DFT results

Q: What does r2SCAN+rVV10 give for anti-K2NiF4-type Ca4Bi2O?
A: The formation enthalpy is -1.76 eV atom⁻¹.

Q: What does r²SCAN give for MAX-phase Cr2GaN?
A: The formation enthalpy is -0.46 eV atom⁻¹.

Task: estimate the r2SCAN+rVV10 result for a chemically disordered alloy of Zr0.103Ti0.897S2 (P-3m1).
Answer: formation enthalpy -1.54 eV atom⁻¹

Q: What does r²SCAN give for a chemically disordered alloy of Al0.746Ag0.254 (Fm-3m)?
A: The formation enthalpy is 0.02 eV atom⁻¹.

Q: What does r2SCAN+rVV10 give for RbKFe2P2 (P4mm)?
A: The formation enthalpy is -0.43 eV atom⁻¹.

Q: What does r2SCAN+rVV10 give for monoclinic GaVSe3 (P2_1/m)?
A: The formation enthalpy is -0.78 eV atom⁻¹.

Task: estimate the r²SCAN result for monoclinic Ge3Se4 (C2/m).
Answer: formation enthalpy -0.14 eV atom⁻¹

Task: estimate the r2SCAN+rVV10 result for a chemically disordered alloy of As0.125Bi1.875S3 (Pnma).
Answer: formation enthalpy -0.43 eV atom⁻¹